{"formula": "Q³ α-cristobalite SiO2(101) surface (4.9 SiOH nm⁻²)", "case": "band of the bend of OH bonded to Hf and Zr (mixed with the Hf-O stretch of OH bonded to Hf and Zr; the lower in wavenumber of 2 such; one mode per cell) at the reacting site after the step Hf-O-H* + ZrCl4 → Hf-O-ZrCl3* + HCl (earlier: HfCl4 binds at O-H and loses Cl as HCl, then H2O replaces the grafted group's Cl with OH, releasing HCl (three times)), 1.6 nm² cell", "xc": "DFT-PBEsol", "remark": "such values missed their lab check in r2SCAN+rVV10; the product may have lower forms", "harmonic wavenumber [cm^-1]": 461}
{"formula": "c-elemental silicon", "case": "Se_Si–V_Si, charge 0, spin 1, about C3v symmetry, nucleus: Se with 3 Si at 2.43 Å, part of the defect, 3.71 Å from the atom with the most spin", "xc": "hybrid DFT (HSE06)", "remark": "the ground state is unsure; the isotropic part lacks core polarization; in a test radical the isotropic part was over 25% off the all-electron value", "A_iso(⁷⁷Se) [MHz]": -29.0, "uniaxial hyperfine parameter (A∥ − A_iso)/2 of selenium-77 [MHz]": 0.54}
{"formula": "O_i in a melt-quenched a-InGaZnO4 model, dT/dt = -3 K/ps during the quench", "case": "at a site where it rests at charge 0 as a peroxide ion, with O bonded to Ga at 1.98 Å, In at 2.13 Å, and O bonded to Zn at 2.01 Å, In at 2.23 Å", "xc": "DD-PBE0", "remark": "a learned potential made the glass; not checked against measurements, and a related check on crystals missed; one site in one model", "(0/2-) level's depth below the conduction band minimum [eV]": 1.37, "(0/2-) level relative to the valence band maximum [eV]": 2.21}
{"formula": "GeCl4 adsorbed on Ru(0001) bearing a monolayer H overlayer in fcc hollows", "case": "coverage 0.99 per nm², intact", "xc": "r2SCAN+rVV10", "net QTAIM charge of the adsorbate [e]": -0.02, "ΔWF on adsorption [eV]": -0.09}
{"formula": "NH2/NH-terminated amorphous Si3N4 (4.3 NH2/nm², 4.3 NH/nm²)", "case": "inhibitor layer of 1-octanethiol (bound by OctSH + NH2* → C8H17S* + NH3), 1.16 nm² cell", "xc": "rev-vdW-DF2//r2SCAN+rVV10", "remark": "r2SCAN+rVV10 missed its lab check on layers' densities and losses; one patch of a glass that a learned potential made; the slab has a lower form; this layer may not form", "saturation density of molecules, until sites are exhausted or further molecules bind over 0.6 eV more weakly than the first [molecules per nm²]": 3.4}
{"formula": "amorphous Al2O3 with 7.2 OH per 100 Å² of surface", "case": "reaction O-H* + MoCl5 → O-MoCl4* + HCl at a full inhibitor layer of butylsilane (bound by SiH3(nBu) + H* → SiC4H11* + H2; 2.7 per nm²), less one molecule per cell,, 1.11 nm² cell, gas at 10 Pa", "xc": "transition-state theory on HSE06-D3(BJ)//r2SCAN+rVV10", "remark": "not checked against measurements; one patch of a glass that a learned potential made; the slab has a lower form; with estimated vibrations", "kB T² d ln k/dT for the reaction from the adsorbed state at 400 °C [eV]": 0.98, "log10 of the rate constant from the adsorbed state in s⁻¹ at 400 °C": 5.9, "log kb (base 10, backward reaction, s⁻¹) at 400 °C": 10.8, "log10 of the reaction probability per impingement at T = 400 °C": -2.0}
{"formula": "surface obtained by adsorbing 15.1 HF per nm² on bare a-HfO2", "case": "1.20 nm² cell", "xc": "r2SCAN+rVV10", "remark": "a rebuilt layer, which a real surface needn't reach; from a provisional projection; one patch of a glass that a learned potential made", "mean F-Hf ICOHP for added F bonded to 1 Hf [eV]": -5.73, "average covalent bond order ICOBI between F and Hf for newly added F bonded to 1 Hf": 0.63}
{"formula": "gas-phase dissociation In(dmp) → In + dmp", "case": "dmp: 3-dimethylaminopropyl", "xc": "PBE0-D3(BJ)//ωB97X-D3(BJ)", "remark": "not checked against measurements", "BDE(0 K) [eV]": 2.38}